First-principles data

Within r2SCAN+rVV10, Rb2Re3Se6 [#15] is found to have a valence-band separation E_v1 − E_v2 of 0.00 eV.

Within r2SCAN+rVV10, C7H4O3S [#14] is found to have a valence-band separation E_v1 − E_v2 of 0.00 eV.

C18H14N2O2 [#2] was studied in r2SCAN+rVV10, where its valence-band separation E_v1 − E_v2 equals 0.04 eV.

ordered RbI0.5Br0.25Cl0.25 [#10] was studied in r2SCAN+rVV10, where its valence-band separation E_v1 − E_v2 equals 0.00 eV.

Within r2SCAN+rVV10, AuBr2 [#2] is found to have a valence-band separation E_v1 − E_v2 of 0.08 eV.

Within r2SCAN+rVV10, C6H6FN [#29] is found to have a valence-band separation E_v1 − E_v2 of 0.00 eV.

Within r2SCAN+rVV10, ordered Rb0.5K0.5AuS [#38] is found to have a valence-band separation E_v1 − E_v2 of 0.78 eV.

Ga2MgTe4 [#111] was studied in r2SCAN+rVV10, where its valence-band separation E_v1 − E_v2 equals 0.00 eV.

Within r2SCAN+rVV10, HoK2Se4Y [#10] is found to have a valence-band separation E_v1 − E_v2 of 0.00 eV.

Within DFT (r2SCAN), Ag3C6CdN6Rb [#149] is found to have a valence-band separation E_v1 − E_v2 of 0.00 eV.

K3O6Tb2Y [#12] was studied in DFT (r2SCAN), where its valence-band separation E_v1 − E_v2 equals 0.00 eV.

Bi2BrInO4 [#123] was studied in DFT (r2SCAN), where its valence-band separation E_v1 − E_v2 equals 0.72 eV.

Within r2SCAN+rVV10, AlAsBr6 [#12] is found to have a valence-band separation E_v1 − E_v2 of 0.00 eV.

Within r2SCAN+rVV10, Cs2Ce2CdS6 [C2/m] is found to have a valence-band separation E_v1 − E_v2 of 0.00 eV.

Within r2SCAN+rVV10, KHfS3 [C2/c] is found to have a valence-band separation E_v1 − E_v2 of 0.00 eV.

CaMgRb2Sb2 [#115] was studied in r2SCAN+rVV10, where its valence-band separation E_v1 − E_v2 equals 0.00 eV.